First-principles data

a-SiO$_{2}$ with an OH site density of 4.1 sites/nm², pyridine adsorbed, 1.45 nm² cell / r2SCAN+rVV10 (remark: one patch of a glass that a learned potential made; the slab has a lower form) / shortest distance from the molecule's N to the surface's H 1.55 Å / net Bader charge of the adsorbed molecule 0.10 e